Computed values

formula & space group & case & functional & result \\
\hline
MoWNb (100) & Fmm2, no. 42 & slab thickness = 7.9 Å & PBEsol & mean NN distance 2.575 Å; separation of the film's two opposite outermost atomic planes 6.282 Å; minimum interatomic distance 2.455 Å \\
L10 NiCo & P4/mmm, no. 123 & - & LDA & volume 10.0 Å^3/atom \\
HfTi2CN2 & P3m1, no. 156 & neutral missing Hf atom, 24-atom host supercell, chemical potentials taken from the elemental phases & PET-OMAD-S (machine-learned potential) & ΔEf 5.45 eV \\
Bi2Ca2Sr2O (100) & Imm2, no. 44 & slab thickness = 4.8 Å & PET-OMat-S (machine-learned potential) & surface energy 0.48 J/m2 \\
wurtzite AlN & P63mc & neutral N interstitial, 48-atom cell, N-rich & PBEsol & ΔEf 4.60 eV \\
orthorhombic platinum silicide & - & neutral missing Si atom, 32-atom supercell, Si-rich conditions & MACE-MPA-0 (machine-learned potential) & ΔEf 0.87 eV \\
InCo2Zr2 (100) & P4/mbm, no. 127 & slab thickness = 3.5 Å & PBEsol & average DOS within approximately ±0.2 eV of the Fermi level 0.782 states/eV per atom \\
hexagonal zirconium ruthenium phosphide & - & substitutional As impurity at the P site (next to 3 Ru and 6 Zr), 16.7% As-doped & MS2 & average DOS within approximately ±0.4 eV of the Fermi level 0.497 states/eV per atom \\